First-principles data

Task: estimate the RPBE result for Si dangling bond back-bonded to two Si and one O near the HfO₂/Si(001) interface (0.4 Å into the Si from interface 1, the upper (001) face of Si against HfO2, total charge 0, reaction: Si-H + NH3 → Si-NH2 + H2) (remark: one path at one site in one model; not checked against measurements).
Answer: E(initial) w.r.t. isolated passivated site (q = 0) + gas-phase NH₃ 1.03 eV and energy of the transition state with respect to a lone neutral passivated site and a free NH₃ molecule 2.33 eV

Task: estimate the r2SCAN result for a Ge dangling bond back-bonded to three O atoms near the GeO₂/Ge(001) interface (3.7 Å into the amorphous GeO2 from interface 2, total charge 0, reaction: Ge-H + NH3 → Ge-NH2 + H2) (remark: one path at one site in one model; the bonds that change differ from those named; not checked against measurements).
Answer: E(initial) w.r.t. isolated passivated site (q = 0) + gas-phase NH₃ 0.07 eV